DFT results

| Formula | Symmetry | System | Method | Remark | Result |
|---|---|---|---|---|---|
| *HI → *H + *I on Mo(110), I precoverage 6.2 atoms/nm² | - | lateral cell area: 1.12 nm² | harmonic transition-state theory on RPBE//rev-vdW-DF2 | any barrier to entering the layer is left out | base-10 logarithm of the reaction probability per incident gas molecule at 300 °C, if not blocked by the layer -8.6 |
| GaN | P63mc | interstitial Cu at the threading edge (a-type) dislocation, Burgers vector 1/3⟨11-20⟩, line along [0001], glide plane (1-100), core structure: 5/7 ring, one defect per 10.4 Å of line | HSE06 on r²SCAN geometries | the same calculation in r2SCAN missed its lab check in Si | defect–dislocation interaction energy at defect charge q = +1, with attraction counted as positive 3.37 eV |
| gaseous CFCl2I | - | name: dichlorofluoroiodomethane | B2GP-PLYP-D3(BJ)//ωB97X-D3(BJ) | - | VIE 9.97 eV; ionization energy (adiabatic) 9.87 eV |
| gas-phase dissociative ionization e⁻ + MoO2Cl(OtBu) → MoO2Cl⁺ + OtBu + 2 e⁻ | - | - | B2GP-PLYP-D3(BJ)//ωB97X-D3(BJ) | not checked against measurements | thermochemical threshold Eth(0 K) 13.68 eV |
| electron-impact ion-pair formation from gas-phase Pd(OH)2 yielding Pd(OH)⁺ and OH⁻ | - | - | ωB97M-V//ωB97X-D3(BJ) | not checked against measurements | thermochemical threshold Eth(0 K) 9.57 eV |
| Cu(SO3)(H2O)⁻ (aq) | - | linear, singlet, ligand bound by 1 S; ligand, in any protonation state: sulfite | B3LYP-D4/C-PCM with no outer waters | - | O–H distance for the bond involving the most positive hydrogen atom 0.973 Å; zero-point energy (ZPE) 95.4 kJ mol⁻¹; number of atoms coordinated to Cu 2 |
| non-crystalline In-Zn oxide of metal composition In:Zn = 1:1 | - | Zn atom (neighbours O at 1.96, 1.98, 2.00 and 2.14 Å; H at 1.72 Å; nearest metal In at 3.06 Å; 1.72 Å from the defect) at interstitial H (charge 0; as H on metal; nearest metals Zn at 1.7 Å, Zn at 1.9 Å, Zn at 2.5 Å, Zn at 3.1 Å and Zn at 3.1 Å) | LAK on r²SCAN geometries | a learned potential made the glass; the structure isn't a minimum in HSE06; this form is never the stable one in HSE06 | s-like net spin within the atom's PAW radius -0.008 electrons; p-projected spin density integrated over the atomic PAW sphere 0.000 electrons; net spin of d character in the atom's projector augmented-wave sphere 0.077 electrons |
| ordered InAs0.25P0.75 | P-43m, cubic | C at an interstitial site, atomically ordered alloy | r²SCAN+rVV10 with HSE06 band edges | a lower state may be missing | lower end of the stable charge-state range 0.00 e |